Calculated properties

formula, space group, method, K_0 [GPa]
trigonal BiSe3, P-31m, r²SCAN+D4, 22
orthorhombic MoTi2C3, Pnma, r²SCAN, 285
monoclinic V2GaO4, P2/c, r²SCAN+U, 198
monoclinic Nb5ZrC6, C2/m, r²SCAN, 298
Be2(BO3)(NO3), P1, r²SCAN, 81
cubic AlTcTi2, Fm-3m, r²SCAN, 170
trigonal TiRhScO6, P312, r²SCAN+U, 183
triclinic AlGaMnTe4, P-1, r²SCAN+rVV10, 19
orthorhombic VGaFe2O6, Pna2_1, r²SCAN+U, 191
CuBS2, I-42d, r²SCAN, 123
orthorhombic MnNiO2, Pnnm, r²SCAN+U, 176
tetragonal Cu2Pd6Ti12Hf5, I4/mmm, GGA-PBEsol, 145